Simulation summary

Ru2Be2Al (I4/mmm) was studied in DFT-r2SCAN, where its G equals 67 GPa and its Young's modulus equals 180 GPa.
Within r2SCAN+rVV10, scandium telluride (Sc5Te2) (Cmcm) is found to have a G of 34 GPa and a Young's modulus of 88 GPa.
FeTi5Nb18O36 (P3) was studied in r2SCAN+U, where its G equals 74 GPa and its Young's modulus equals 194 GPa.
ErPt5 (P6/mmm) was studied in DFT-r2SCAN, where its G equals 81 GPa and its Young's modulus equals 215 GPa.
barium aluminum rhodium fluoride (Ba8AlRh7F40) (P-1) was studied in DFT-r2SCAN, where its G equals 29 GPa and its Young's modulus equals 74 GPa.
hafnium zirconium nitride (HfZr4N5) (R-3m) was studied in DFT-r2SCAN, where its G equals 167 GPa and its Young's modulus equals 412 GPa.
trimolybdenum heptaantimonide (Mo3Sb7) (Im-3m) was studied in DFT-r2SCAN, where its G equals 57 GPa and its Young's modulus equals 148 GPa.
Within r2SCAN+D4, AsPO4 (Pnma) is found to have a G of 26 GPa and a Young's modulus of 64 GPa.